Simulation summary

Within DFT-r2SCAN, the point defect P_In in InP (indium monophosphide) (in its lowest form at each charge) is found to have an isotropic principal value of the elastic dipole (positive if it expands the crystal) (charge +2, Fermi level at the valence band top) of -5.2 eV.
Within DD-r²SCAN, the point defect Cu_C in diamond (carbon) (in its lowest form at each charge) is found to have an isotropic principal value of the elastic dipole (positive if it expands the crystal) (charge 0) of 26.1 eV.
Within DFT-PBEsol, the point defect Cu_Ni in Ni (nickel) (remark: the same calculation in RPBE missed its lab check) is found to have an isotropic principal value of the elastic dipole (positive if it expands the crystal) of 1.2 eV.
Within RPBE, the point defect Ni_Ag in Ag (metallic silver) (remark: the same calculation in PBEsol missed its lab check) is found to have an isotropic principal value of the elastic dipole (positive if it expands the crystal) of -3.8 eV.
Within DFT-HSE06, the point defect Zn_Mg in MgO (magnesium monoxide) (in its lowest form at each charge) (remark: not checked against measurements) is found to have an isotropic principal value of the elastic dipole (positive if it expands the crystal) (charge 0) of 1.0 eV.
The point defect Mg_Si in Si (elemental silicon) (in its lowest form at each charge) was studied in DFT-HSE06, where its isotropic principal value of the elastic dipole (positive if it expands the crystal) (charge -2, Fermi level at the valence band top) equals 6.6 eV.
The point defect Sc_Pt in Pt (platinum) was studied in DFT-PBEsol (remark: this method missed its lab check), where its isotropic principal value of the elastic dipole (positive if it expands the crystal) equals 3.3 eV.
Within RPBE, the point defect Ir_W in W (wolfram) (remark: the same calculation in PBEsol missed its lab check) is found to have an isotropic principal value of the elastic dipole (positive if it expands the crystal) of -2.2 eV.
The point defect Zn_Al in Al (aluminium) was studied in DFT-r2SCAN (remark: the same calculation in PBEsol missed its lab check), where its isotropic principal value of the elastic dipole (positive if it expands the crystal) equals -0.7 eV.
Within DFT-r2SCAN, the point defect C_Si in zinc blende Si0.5Ge0.5 in F-43m (an ordered alloy, in its lowest form at each charge) (remark: the same atoms are lower as another defect; not checked against measurements) is found to have an isotropic principal value of the elastic dipole (positive if it expands the crystal) (charge 0) of -11.6 eV.
Within DFT-r2SCAN, the point defect Be_Si in 3C-carborundum in F-43m (in its lowest form at each charge) (remark: not checked against measurements) is found to have an isotropic principal value of the elastic dipole (positive if it expands the crystal) (charge -2, Fermi level at the valence band top) of -0.6 eV.
Interstitial F in zinc-blende ZnS in F-43m (in the lowest form on its migration path) was studied in DFT-HSE06 (remark: not checked against measurements), where its isotropic principal value of the elastic dipole (positive if it expands the crystal) (charge -1, Fermi level at the valence band top) equals 3.3 eV.